Calculations on ScZrF7 (P-42_1m) with r2SCAN yield a formation energy of -4.08 eV/atom. Calculations on LiSiBO4 (C222_1) with r2SCAN yield a formation energy of -2.75 eV/atom. Calculations on Ca2TiSnO6 (P2_1/c) with r2SCAN yield a formation energy of -2.96 eV/atom. With r2SCAN, we obtain for CuBe2 (Fd-3m) a formation energy of -0.15 eV/atom. Calculations on KRu2As2 (I4/mmm) with r2SCAN+rVV10 yield a formation energy of -0.46 eV/atom. With HSE06+D3, we obtain for Sb2Te5O16F8 (P2_1/c) a formation energy of -1.31 eV/atom. With r2SCAN+rVV10, we obtain for CaAlSiH (P3m1) a formation energy of -0.48 eV/atom. With r2SCAN, we obtain for NiRhSb2Te2 (Pm) a formation energy of -0.36 eV/atom. Calculations on ThCuGeP (P4/nmm) with r2SCAN yield a formation energy of -0.83 eV/atom. With r2SCAN, we obtain for LiLu2Pt (Fm-3m) a formation energy of -0.76 eV/atom. With r2SCAN+rVV10, we obtain for Nb3TeCl7 (P3m1) a formation energy of -1.53 eV/atom. Calculations on LiGdCu2As2 (P-3m1) with r2SCAN yield a formation energy of -0.81 eV/atom. With r2SCAN, we obtain for AgCdSb2O7 (Imma) a formation energy of -1.29 eV/atom. Calculations on Y3SbAs2 (P-3m1) with r2SCAN+rVV10 yield a formation energy of -1.67 eV/atom. With PBE, we obtain for NaBaPt (P6_3/mmc) a formation energy of -0.36 eV/atom. Calculations on Cu3TaTe2Se2 (Cmm2) with HSE06+D3 yield a formation energy of -0.40 eV/atom. Calculations on face-centered cubic lead with r2SCAN yield a formation energy of 0.00 eV/atom. Calculations on LuCuGa3 (Cccm) with r2SCAN yield a formation energy of -0.43 eV/atom. Calculations on sodium hafnate (C2/m) with HSE06 yield a formation energy of -2.68 eV/atom. With r2SCAN, we obtain for ThSn(PO4)2 (P2_1) (non-spin-polarized) a formation energy of -2.74 eV/atom. With r2SCAN+rVV10, we obtain for Pd3PbH (Pm-3m) a formation energy of -0.25 eV/atom. Calculations on ThAuAl (P-62m) with r2SCAN+rVV10 yield a formation energy of -0.66 eV/atom. Calculations on CuRhTe2 (P-3m1) with r2SCAN yield a formation energy of -0.24 eV/atom. Calculations on HfSnS4 (P-3m1) with r2SCAN+rVV10 yield a formation energy of -1.16 eV/atom.